GeNCl [Pca21], (010) surface | HSE06, with the vacuum from r2SCAN+rVV10 | HSE06 depth of the valence band maximum below the vacuum level 8.42 eV | HSE06 electron affinity 3.57 eV
(010) orthorhombic magnesium tin nitride surface [Pna2₁], against: water | HSE06, with the vacuum from r2SCAN | HSE06 depth of the valence band maximum below the vacuum level 6.03 eV | HSE06 electron affinity 3.71 eV
(111̄) monoclinic LaCuS₂ surface [P2₁/c], against: water | HSE06, with the vacuum from r2SCAN | HSE06 depth of the valence band maximum below the vacuum level 5.48 eV | HSE06 electron affinity 3.24 eV
BaSrLuTaO6 [I-4], (001) surface, against: Si | HSE06, with the vacuum from r2SCAN | HSE06 depth of the valence band maximum below the vacuum level 5.66 eV | HSE06 electron affinity 0.33 eV